When Ta2Al5Ge5 (Cmcm) is calculated with r2SCAN meta-GGA, the reflectance (450 nm) is 56 %, the reflectance (550 nm) is 54 %, the reflectance (633 nm) is 53 % and the reflectance (650 nm) is 53 %.